According to r²SCAN, In1 Mg1 Zr1 in P4/nmm, #129 has an E_form of -0.2 eV per atom. At the GGA-PBEsol level, Mg2 O5 Te1 in C2/c, #15 shows an E_form of -2.0 eV per atom.